Crystal  System  Theory  Remark  Bottleneck energy of the easiest diffusion path through the glass, relative to the most stable site [eV]
amorphous WO3  one H2 molecule, at one cell's bottleneck, centred 3.05 Å from the nearest atom of the undisturbed glass, closest contact H to O 3.07 Å  rev-vdW-DF2 on r2SCAN+rVV10 geometries  not checked against measurements; a learned potential made the glass; its cells are open ones, with large voids; a lower path may be missing; a structure isn't fully relaxed; the top is approximate, as no saddle converged  0.04